ZnSnN2 in F-43m, #216 by LDA → calculated band gap Eg 0.0 eV
TaNb2P3 in C2 by BLYP (remark: doubtful: so small a gap may close between the k-points) → calculated band gap Eg 0.1 eV
K3Sb2Cl9 in P321, #150, +3% equibiaxial strain in (0001), other strain components zero by r²SCAN → direction-averaged hole mass mh (harmonic mean) 0.798 m₀, strain energy 1.743 meV per atom, ⟨σ∥⟩ (tension positive) 0.448 GPa
CoNi2Cu2 in I4/mmm, #139 by PBEsol → V/N 11 Å³/atom